Calculated properties

ZrSiO (P4/nmm) by r2SCAN+rVV10 → density of states within about 0.2 eV of the Fermi energy 0.164 states/eV per atom
TaSi$_4$C$_5$ (P3m1), +1.5% biaxial strain in the (0001) plane by rev-vdW-DF2 → density of states within about 0.2 eV of the Fermi energy 0.253 states/eV per atom
VReS3Se (No. 156) by PBE+D3(BJ) → density of states within about 0.2 eV of the Fermi energy 0.694 states/eV per atom, spin polarisation in the vicinity of the Fermi level -4.08 %, largest atomic spin magnetic moment 0.527 μB
IrCo$_2$Ni intermetallic (P2$_1$/m) by r2SCAN → density of states within about 0.2 eV of the Fermi energy 0.893 states/eV per atom, spin polarisation in the vicinity of the Fermi level -43.52 %, largest atomic spin magnetic moment 1.962 μB
GdYPt2Sn2 (R3m), on the lattice of GdYPt2Bi2 by PBEsol → density of states within about 0.2 eV of the Fermi energy 1.130 states/eV per atom, spin polarisation in the vicinity of the Fermi level -11.73 %, largest atomic spin magnetic moment 6.860 μB
PbHgAsBr (R3m), on the lattice of CdHgAsBr by WC → density of states within about 0.2 eV of the Fermi energy 0.317 states/eV per atom, mean carrier speed at the Fermi energy 3.113 10⁵ m/s
aluminum bismuth telluride Al$_2$Bi$_2$Te$_3$ (R$\bar{3}$m) by LDA → density of states within about 0.2 eV of the Fermi energy 0.251 states/eV per atom
manganese sulfide (P6$_3$/mmc), on the lattice of NiS by PBEsol → density of states within about 0.2 eV of the Fermi energy 1.200 states/eV per atom, spin polarisation in the vicinity of the Fermi level -35.34 %, largest atomic spin magnetic moment 2.037 μB [measured: unstrained MnS (α, Fm-3m): ordered moment = 5 μB (for Mn, 4.2 K)]
cobalt palladium silicide CoPdSi$_2$ (P4/mmm) by r2SCAN → density of states within about 0.2 eV of the Fermi energy 0.591 states/eV per atom, mean carrier speed at the Fermi energy 4.620 10⁵ m/s
WMoIrAg (Pmm2), -0.8% uniaxial strain along [100] by LDA → density of states within about 0.2 eV of the Fermi energy 0.666 states/eV per atom, mean carrier speed at the Fermi energy 4.074 10⁵ m/s, strain energy per atom 1.407 meV per atom, uniaxial stress (tension positive) -3.584 GPa
niobium phosphide (Pnma), +1.2% biaxial strain in the (100) plane by WC → density of states within about 0.2 eV of the Fermi energy 0.389 states/eV per atom
NaInB$_2$C$_2$ (P$\bar{3}$m1) by LAK → density of states within about 0.2 eV of the Fermi energy 0.178 states/eV per atom